## MgAg₂Cd [Fm3̄m, No. 225], neutral cadmium on the silver site, supercell size: 32 atoms
DFT-PBEsol results
density of states N(E) averaged over approximately EF ± 0.4 eV: 0.264 states/eV per atom

## Ta₃W₃Al₂ [R32, No. 155], silicon substitutional on aluminum, 25% Si-doped
AM05 results
remark: doubtful
density of states N(E) averaged over approximately EF ± 0.4 eV: 0.603 states/eV per atom

## CoCuSi₄ [R3̄m, No. 166], palladium substitutional on copper, 1 of 4 replaced
DFT-PBE results
density of states N(E) averaged over approximately EF ± 0.4 eV: 0.288 states/eV per atom

## NiCu [P4/nmm, No. 129]
WC results
density of states N(E) averaged over approximately EF ± 0.4 eV: 0.944 states/eV per atom
spin polarization near EF: -42.63 %
max. atomic spin moment ms: 0.412 μB

## HfWN2 [P-6m2], O substituting for N, 12.5% O
DFT-PBE results
density of states N(E) averaged over approximately EF ± 0.4 eV: 0.301 states/eV per atom

## Zr₂Ti₃N₅ [C2/m, No. 12]
revTPSS results
density of states N(E) averaged over approximately EF ± 0.4 eV: 0.408 states/eV per atom

## La₃Si₂ [P4/mbm, No. 127], indium substitutional on silicon, 1 of 12 replaced
DFT (LDA) results
density of states N(E) averaged over approximately EF ± 0.4 eV: 0.996 states/eV per atom

## Mo₂SeTe₃ [Pm, No. 6]
DFT (LDA) results
density of states N(E) averaged over approximately EF ± 0.4 eV: 0.370 states/eV per atom

## Hf2CN [C2/m]
DFT (LDA) results
density of states N(E) averaged over approximately EF ± 0.4 eV: 0.259 states/eV per atom

## Nb₅C₂N₃ [Cm, No. 8], neutral interstitial carbon, supercell size: 30 atoms
r²SCAN+D3(BJ) results
density of states N(E) averaged over approximately EF ± 0.4 eV: 0.258 states/eV per atom

## C15b ZrCu₅
DFT (LDA) results
density of states N(E) averaged over approximately EF ± 0.4 eV: 0.456 states/eV per atom

## Zr₃NbC₄ [R3̄m, No. 166]
optB86b-vdW results
density of states N(E) averaged over approximately EF ± 0.4 eV: 0.252 states/eV per atom

## HfTa2C3 [Immm], Si substituting for C (site 1 of 2), under -1.5% of biaxial strain in the (001) plane ({110} on the underlying cubic axes), 1 in 15
DFT-r2SCAN results
density of states N(E) averaged over approximately EF ± 0.4 eV: 0.265 states/eV per atom

## face-centered cubic Pt, neutral hydrogen interstitial, supercell size: 27 atoms
DFT-PBEsol results
remark: doubtful
density of states N(E) averaged over approximately EF ± 0.4 eV: 1.413 states/eV per atom

## SiSn [R3m, No. 160], neutral vacant silicon site (next to 1 Si and 3 Sn), supercell size: 32 atoms
PW91 results
density of states N(E) averaged over approximately EF ± 0.4 eV: 0.208 states/eV per atom

## W2MoGe2Si4 [Imm2]
TPSS results
density of states N(E) averaged over approximately EF ± 0.4 eV: 0.171 states/eV per atom